Calculated properties

## Na2LaYS4 (P2/m)
WC results
computed E_gap: 2.3 eV

## CaMg2Y3(110) surface (P4/mmm), film thickness 10.6 Å
r²SCAN results
computed E_gap: 0.0 eV

## gamma-SrRh2As2(100) surface, film thickness 4.0 Å
MGGAC results
computed E_gap: 0.0 eV

## Fe6Co2N(101) surface (I4/mmm), film thickness 16.5 Å
r²SCAN results
computed E_gap: 0.0 eV

## PbFCl-type NdSF(100) surface, film thickness 5.8 Å
r²SCAN results
remark: doubtful: the cell isn't fully relaxed
computed E_gap: 0.9 eV
measured: bulk NdSF (tetragonal, PbFCl type, P4/nmm): optical gap 2.6 eV (diffuse reflectance)

## SrSn2As2(11-20) surface (R-3m), film thickness 8.4 Å
HISS+SOC results
computed E_gap: 0.7 eV

## SrGe2I3Br3 (Cm)
HSE results
computed E_gap: 3.1 eV

## RbCl2F (P4/mmm)
HSE results
computed E_gap: 4.2 eV

## Pd2Au2Bi, slab model of the (100) surface, film thickness ~14 Å, plane indexed on the ordered lattice, Cu replacing the outermost Au atoms
WC results
computed E_gap: 0.0 eV

## Sr2SbNO3 (Cmcm)
HSE results
computed E_gap: 2.0 eV

## Mg2Al2Se5 (P-3m1), sheet, 2 layers
HSE12s results
computed E_gap: 2.3 eV

## WCr (Pm-3m)
HSE results
computed E_gap: 0.0 eV

## SrAu3Sn3 (Pmmn)
r2SCAN+SOC results
computed E_gap: 0.0 eV

## Sc6NiZn5(010) surface (Cmmm), film thickness 20.8 Å
HSE results
computed E_gap: 0.0 eV

## Ti3Mo2Al(110) surface (P4/mmm), film thickness 9.1 Å
GGA-PBEsol results
computed E_gap: 0.0 eV

## Ag2AlBSe4 (I-4), (100) surface, 5.8 Å film
HSE results
computed E_gap: 2.3 eV

## Ti4AlSiC2 (P-6m2)
HSE results
computed E_gap: 0.0 eV

## Sc4BiS3 (Pmmm)
GGA-PBEsol results
computed E_gap: 0.0 eV

## VCr3(010) surface (Cmcm), film thickness 8.0 Å
GGA-PBEsol results
computed E_gap: 0.0 eV

## In5Sn6(110) surface (C2/m), film thickness 16.2 Å
HISS results
computed E_gap: 0.0 eV

## LaInO(100) surface (P4/nmm), film thickness 6.1 Å
HSE results
computed E_gap: 0.0 eV

## PtNi2Ga (I-4m2)
r²SCAN results
computed E_gap: 0.0 eV

## TaN (I4_1md)
optB88-vdW results
computed E_gap: 0.6 eV
measured: TaN (ε, hexagonal, P-62m): band gap 0 eV (a metal, no gap)

## Y5NiAu4 (P4/mmm)
HSE results
computed E_gap: 0.0 eV

## Ag5Se2S(100) surface (Imm2), film thickness 6.6 Å
HSE results
computed E_gap: 0.0 eV

## Mn2SiGe (P2_1)
PBEsol+DMFT results
computed E_gap: 0.0 eV

## Zr4N (Cmce), (110) surface, 8.4 Å film
HSE results
computed E_gap: 0.0 eV

## Ca2Ga3Al(010) surface (Cm), film thickness 4.5 Å
r2SCAN+D3(BJ) results
computed E_gap: 0.0 eV

## Ta2Nb9 (C2/m)
WC results
computed E_gap: 0.0 eV

## YInSeS2 (Cm)
B1WC results
computed E_gap: 1.2 eV

## Mg4Cu5Zn(110) surface (P4/mmm), film thickness 4.4 Å
vdW-DF2 results
computed E_gap: 0.0 eV

## CdZnO2 (Pna2_1)
HISS results
computed E_gap: 2.4 eV